A surface Ir atom (bonded to 9 Ir, and to Cl of the adsorbate; 0.1 Å above the adsorbate-free surface's top heavy atom; one of 2 alike) beside intact adsorbed NbCl5 on bare Ir(111) (coverage 0.98 per nm²) was studied in r²SCAN ΔSCF on r²SCAN+rVV10 geometries (remark: its lab check passed, but had no case like this), where its Ir 4f7/2 binding energy (referenced to the Fermi level, calibrated to one measured line) equals 60.63 eV, its EB(Ir 4f7/2) − EB(substrate Ir 4f7/2) equals -0.18 eV, its initial-state contribution to the substrate-referenced iridium 4f7/2 binding-energy shift equals -0.23 eV and its core-hole screening contribution to the Ir 4f7/2 BE shift relative to the substrate signal equals 0.05 eV.